First-principles data

At the GGA-PBEsol level, rhombohedral Cd2PCl (space group R3m, rhombohedral) ((0001) biaxial strain ε∥ = +2.4%, ordered-cell indexing) shows a lattice constant a of 4.392 Å and a lattice constant c of 20.09 Å.